Calculated properties

Compound; Space group; Theory; Remark; Energy relative to the P4/nmm order [meV/atom]
tetragonal PtSiGe; I-4; LDA; doubtful: it includes the strain energy of another functional's geometry; 18.92